Computed values

1. Al2SeS (R3m, #160), neutral selenium antisite on the sulfur site (site 2 of 2), 32-atom supercell, referenced to the pure elements: PBE+D3 (remark: doubtful: it includes the strain energy of another functional's geometry) ΔEf 0.48 eV
2. Cu7AgO4 (P2/m, #10), neutral silver interstitial, 24-atom supercell, referenced to the pure elements: DFT (LDA) (remark: doubtful: it includes the strain energy of another functional's geometry) ΔEf 1.37 eV
3. Al3Ga2InN6 (Pm, #6), neutral gallium interstitial, 24-atom supercell, referenced to the pure elements: DFT (LDA) (remark: doubtful: it includes the strain energy of another functional's geometry) ΔEf 7.74 eV
4. CsCl-type MgAu, neutral magnesium antisite on the gold site, Au-rich environment, 32 atoms per supercell: DFT-PBE (remark: doubtful) ΔEf 2.16 eV
5. Zn3MgO4 (P3m1, #156), neutral oxygen interstitial, 32-atom supercell, referenced to the pure elements: PBE+D3 (remark: doubtful: it includes the strain energy of another functional's geometry) ΔEf 1.72 eV
6. PtHfSe4 (P-3m1, #164), neutral hafnium antisite on the platinum site, 24-atom supercell, referenced to the pure elements: rev-vdW-DF2 ΔEf -2.09 eV
7. shandite Sn2Co3S2, neutral vacant sulfur site, 28-atom supercell, referenced to the pure elements: revPBE (remark: doubtful: it includes the strain energy of another functional's geometry) ΔEf 1.82 eV
8. wurtzite ZnSe (P63mc), neutral Zn interstitial, 36-atom cell, Se-rich: DFT-PBE ΔEf 3.80 eV
9. Mg7La (P4/mmm), neutral Mg vacancy (site 2 of 4), under +2% of biaxial strain in the (001) plane, 64-atom cell, La-rich: DFT-PBE (remark: doubtful: it includes the strain energy of another functional's geometry) ΔEf 1.64 eV
10. Heusler-type Mn3Si, neutral vacant manganese site (next to 4 Mn and 4 Si), Si-rich environment, 32 atoms per supercell: DFT-PBEsol (remark: doubtful) ΔEf 0.89 eV
11. SnSi5 (P-3m1), neutral Si vacancy (site 2 of 5), 36-atom cell, Si-rich: PET-MAD-S 1.6 (machine-learned potential) ΔEf 2.05 eV
12. wolframite-type TaInO4, neutral tantalum antisite on the indium site, 24-atom supercell, referenced to the pure elements: DFT-PBEsol ΔEf -0.62 eV
13. rutile GeO2 (P42/mnm), neutral Ge vacancy, 24-atom cell, O-rich: PW91 (remark: doubtful: it includes the strain energy of another functional's geometry) ΔEf 6.29 eV
14. GeSi5N8 (R-3m), neutral Ge-on-Si antisite (4-fold site), 28-atom cell, from the pure elements: optB86b-vdW (remark: doubtful: it includes the strain energy of another functional's geometry) ΔEf 2.32 eV
15. WSiC2 (R3m, #160), neutral vacant carbon site (3-fold site), 28-atom supercell, referenced to the pure elements: DFT-PBEsol ΔEf 1.17 eV
16. Ge3N4 (I-43d, #220), neutral fluorine interstitial, N-rich environment, 28 atoms per supercell: WC (remark: doubtful: it includes the strain energy of another functional's geometry) ΔEf 1.17 eV